Simulation summary

With DFT-r2SCAN, we obtain for Ca2MnRh2 [Immm] a d_NN(Mn–Rh) of 2.54 angstrom and a d_NN(Ca–Rh) of 3.03 angstrom.
With DFT-r2SCAN, we obtain for Sc2FeGe2 [Pbam] a bulk modulus of 100 GPa.
Calculations on La2Ru3Sn5 [Ibam] with DFT-r2SCAN yield a volume of 22.5 Å3/atom.
With r2SCAN+U, we obtain for NaFe(SO4)2 [C2/m] a zz component of the S electric-field-gradient tensor in its principal axis system of -3.12 ×10²¹ V/m², a η_Q(S) of 0.23, an absolute value of the nuclear quadrupole coupling constant of sulfur of 5.24 MHz and a position of the highest-frequency peak in the sulfur NQR spectrum of 2.64 MHz.
Calculations on LiAs (lithium monoarsenide) [P21/c] with r2SCAN shifted to the HSE06 gap yield a refractive index at 589 nm for light polarized nearly perpendicular to the ab plane of 3.90, a refractive index n_b at 589 nm of 4.15 and a refractive index at 589 nm for light polarized at 9° to a of 4.48.
Calculations on CsAg2IrCl8 [P-1] with r2SCAN+rVV10 yield a net magnetization of 0.073 T and a spin polarization P at the Fermi energy of -85 %.
Calculations on MgNb4Ru5 [P4/mmm] with DFT-r2SCAN yield an imaginary part of the interband dielectric function at 0.5 eV of 72, an imaginary part of the interband dielectric function at 0.75 eV of 56, an imaginary part of the interband dielectric function at 1 eV of 34, an imaginary part of the interband dielectric function at 1.25 eV of 29, an imaginary part of the interband dielectric function at 1.5 eV of 25 and an imaginary part of the interband dielectric function at 2 eV of 29.
With r2SCAN+rVV10, we obtain for Ba6Pt2P [C2/m] a zz component of the P electric-field-gradient tensor in its principal axis system of 1.09 ×10²¹ V/m² and a η_Q(P) of 0.14.
Calculations on Ba2PdAuAl4 [Amm2] with DFT-r2SCAN yield an imaginary part of the interband dielectric function at 0.5 eV of 46, an imaginary part of the interband dielectric function at 0.75 eV of 48, an imaginary part of the interband dielectric function at 1 eV of 25, an imaginary part of the interband dielectric function at 1.25 eV of 19, an imaginary part of the interband dielectric function at 1.5 eV of 13 and an imaginary part of the interband dielectric function at 2 eV of 11.
Calculations on Rb2PaOs3O12 [C2] with DFT-r2SCAN yield a mean Bader basin volume V_Bader of Rb of 29.5 Å³, a mean Bader basin volume V_Bader of Pa of 15.7 Å³, a mean Bader basin volume V_Bader of Os of 10.2 Å³ and a mean Bader basin volume V_Bader of O of 14.6 Å³.
With DFT-r2SCAN, we obtain for SrNi3In2 [P6/mmm] a bulk resistivity times mean free path along the axis where the product is largest of 47.4 ×10⁻¹⁶ Ω m².
Calculations on TiAs2 [I4/mcm] with DFT-r2SCAN yield an unscreened plasma energy of the conduction electrons of 2.25 eV, a lowest bare plasma energy over all polarisations of 1.98 eV, a first (lowest) plasmon energy of 20.31 eV, a percentage of solar radiation absorbed by an opaque slab of 48 %, a T_lum (film thickness 10 nm) of 17 % and a spectral width of the hyperbolic regime of 0.00 eV.
With DFT-r2SCAN, we obtain for Sr2Pd4AgGe3 [P-4m2] a reflectance at 450 nm of 40 %, a reflectance at 550 nm of 60 %, a reflectance at 633 nm of 64 % and a reflectance at 650 nm of 65 %.
Calculations on La3Pt6Zn2 [Im-3m] with DFT-r2SCAN yield a La 5d projected DOS at the Fermi level (states/eV per La atom) of 0.72, a La 4f projected DOS at the Fermi level (states/eV per La atom) of 0.063, a Pt 5d projected DOS at the Fermi level (states/eV per Pt atom) of 0.18 and a Zn 3d projected DOS at the Fermi level (states/eV per Zn atom) of 0.009.
Calculations on Y6Se3S2 [C2/m] with DFT-r2SCAN yield a D(E_F) of 0.44 per eV per atom.
Calculations on Sr2CoF6 [P21/c] with r2SCAN+U yield a shear elastic modulus of 22.3 GPa, an elastic modulus of 57.2 GPa, a Poisson's coefficient ν of 0.28, a density ρ of 4.37 g/cc, a bulk modulus (K) of 37.0 GPa and a universal elastic anisotropy index of 1.6.
Calculations on Ba2Cu2SbO6 [C2/m] with r2SCAN+U yield a number of electrons in occupied 5p states per Sb atom of 1.1, an antimony 5p band centre (filled states only, Fermi level at zero) of -5.77 eV, a number of electrons in occupied 2p states per O atom of 5.2 and an oxygen 2p band centre (filled states only, Fermi level at zero) of -3.36 eV.
With r2SCAN+rVV10, we obtain for SbBr5Cl6 [P-1] a formation energy per atom of -0.48 eV atom⁻¹.
Calculations on Ba2Au2Sn [C2/c] with DFT-r2SCAN yield a bulk resistivity times mean free path along the axis where the product is largest of 137 ×10⁻¹⁶ Ω m².
Calculations on Ca2ZnAl2 [C2/m] with DFT-r2SCAN yield a bulk modulus of 46 GPa.
With DFT-r2SCAN, we obtain for MnNi4Cu3 [P2/c] a net magnetization of 0.76 T and a spin polarization P at the Fermi energy of -56 %.
Calculations on C19H14N2O3 [P-1] with r2SCAN+rVV10 shifted to the HSE06 gap yield a RI at 589 nm (vibration direction 30° from b) of 1.64, a refractive index at 589 nm for light polarized at 36° to a of 2.02 and a n (λ = 589 nm, E at 23° to c) of 2.07.
Calculations on Fr3AmSb2O6 [P-3m1] with DFT-r2SCAN yield an energy above the convex hull of 0.0 meV atom⁻¹, a density ρ of 7.21 g/cc and a formation energy E_f calculated with spin–orbit coupling (SOC) of -1.948 eV atom⁻¹.
With DFT-r2SCAN, we obtain for BeThN2 [Cmcm] an average electron effective mass of 0.47 m₀.